First-principles data

β-Si3N4(0001) terminated by 6.0 NH2 and 6.0 NH per nm², dosed with 2.7 HCl per nm², one impact of a neutral 25 eV Ar atom, normal incidence, aimed 0.1 Å from the highest Si atom, on a line passing 1.66 Å from H 4.3 Å above the top and 1.73 Å from N 3.3 Å above the top, slab at 0 K; r2SCAN molecular dynamics (remark: not checked against measurements; one trajectory, not a mean); polar emission angle of reflected argon, measured from the target normal: 9 deg; change in flight direction of the Ar projectile on reflection: 171 deg
GaN(0001) covered with ¾ Cl per top-layer Ga, one impact of a neutral 35 eV Ar atom, normal incidence, impact parameter 1.42 Å to Cl (1.8 Å above the top) and 0.16 Å to Ga (0.1 Å below the top), slab at 0 K; r2SCAN molecular dynamics (remark: not checked against measurements; one trajectory, not a mean); polar emission angle of reflected argon, measured from the target normal: 23 deg; change in flight direction of the Ar projectile on reflection: 157 deg; exit angle of the Cl ejected from the front (from the normal): 44 degrees